compound	space group	system	theory	remark	result
SnTi2	P63/mmc, no. 194	-	r2SCAN+SOC	doubtful: the average over energy may be far from the value at the Fermi level itself, and can even change the other way	N(E) within ~0.4 eV of EF 0.784 states/eV per atom
Hf5ScN6	C2/m, no. 12	neutral Sc_Hf (site 1 of 3), calculated in a cell of 36 atoms	r2SCAN meta-GGA	-	N(E) within ~0.4 eV of EF 0.278 states/eV per atom
Sn5C3Ge2	P3m1, no. 156	-	DFT (PBEsol)	-	N(E) within ~0.4 eV of EF 0.227 states/eV per atom
Sc6GeS5	C2/m, no. 12	-	r2SCAN meta-GGA	-	N(E) within ~0.4 eV of EF 0.438 states/eV per atom; G_VRH 61.68 GPa; Hill-averaged Young's modulus 153.2 GPa; Poisson's ratio (Hill) 0.242; isotropic aggregate VP 6.894 km s⁻¹; polycrystalline transverse sound velocity 4.024 km s⁻¹
NiAs-type AlP	P63/mmc	-	r2SCAN-L	-	N(E) within ~0.4 eV of EF 0.178 states/eV per atom
Zn3Pt	Pm-3m, no. 221	-	r2SCAN+D3(BJ)	-	N(E) within ~0.4 eV of EF 0.268 states/eV per atom
LaY2AlC	P4/mmm	neutral Al-on-La antisite, 40-atom cell	HSE12s	-	N(E) within ~0.4 eV of EF 0.339 states/eV per atom
Al6NiRu3	Amm2, no. 38	-	r2SCAN-L	-	N(E) within ~0.4 eV of EF 0.336 states/eV per atom